Computed values

r2SCAN predicts that Ca$_2$AgAu$_3$ intermetallic (Cm) has a product of resistivity and electron mean free path along the least favourable axis of 23.3 ×10⁻¹⁶ Ω m².
r2SCAN+rVV10 gives La$_6$Ge$_2$BiSe$_3$ (C2/m) a product of resistivity and electron mean free path along the least favourable axis of 47.8 ×10⁻¹⁶ Ω m².
r2SCAN gives barium gold gallium antimonide (Ba$_2$Au$_3$Ga$_4$Sb) (P$\bar{4}$m2) a product of resistivity and electron mean free path along the least favourable axis of 81.7 ×10⁻¹⁶ Ω m².
r2SCAN gives yttrium hafnium rhodium silicide (Y$_3$Hf$_3$Rh$_9$Si$_2$) (P$\bar{6}$2m) a product of resistivity and electron mean free path along the least favourable axis of 87.8 ×10⁻¹⁶ Ω m².
r2SCAN predicts that strontium magnesium nickel germanide (Sr$_2$MgNi$_3$Ge$_4$) (P$\bar{4}$m2) has a product of resistivity and electron mean free path along the least favourable axis of 24.9 ×10⁻¹⁶ Ω m².
r2SCAN predicts that Zr$_3$As$_2$P (P$\bar{3}$m1) has a product of resistivity and electron mean free path along the least favourable axis of 15.1 ×10⁻¹⁶ Ω m².
r2SCAN gives niobium vanadium silicide (Nb$_2$VSi$_2$) (P4/mbm) a product of resistivity and electron mean free path along the least favourable axis of 23.1 ×10⁻¹⁶ Ω m² and a transport spin polarization P$_t$ of 30 %.
r2SCAN predicts that yttrium palladium sulfide (Y$_7$Pd$_2$S$_2$) (Imm2) has a product of resistivity and electron mean free path along the least favourable axis of 91.1 ×10⁻¹⁶ Ω m² and a transport spin polarization P$_t$ of 14 %.
r2SCAN gives calcium platinum gallium germanide (Ca$_2$Pt$_2$Ga$_3$Ge) (Cm) a product of resistivity and electron mean free path along the least favourable axis of 23.7 ×10⁻¹⁶ Ω m².
r2SCAN gives Y$_8$Ru$_3$Au$_2$ intermetallic (Cmmm) a product of resistivity and electron mean free path along the least favourable axis of 23.7 ×10⁻¹⁶ Ω m².
r2SCAN predicts that lanthanum zinc nitride (La$_4$Zn$_2$N) (C2/m) has a product of resistivity and electron mean free path along the least favourable axis of 27.9 ×10⁻¹⁶ Ω m².
r2SCAN predicts that Mg$_2$RhIn$_2$ intermetallic (I4$_1$/amd) has a product of resistivity and electron mean free path along the least favourable axis of 18.5 ×10⁻¹⁶ Ω m².
r2SCAN gives Mn2GeC (P63/mmc) a product of resistivity and electron mean free path along the least favourable axis of 74.8 ×10⁻¹⁶ Ω m².
r2SCAN gives zirconium manganese copper silicide (ZrMnCuSi$_2$) (I$\bar{4}$m2) a product of resistivity and electron mean free path along the least favourable axis of 47.0 ×10⁻¹⁶ Ω m².
r2SCAN gives BiSc$_4$N$_2$S (P$\bar{6}$m2) a product of resistivity and electron mean free path along the least favourable axis of 52.0 ×10⁻¹⁶ Ω m².
r2SCAN gives Mg2Pt8As (P4/mmm) a product of resistivity and electron mean free path along the least favourable axis of 12.8 ×10⁻¹⁶ Ω m².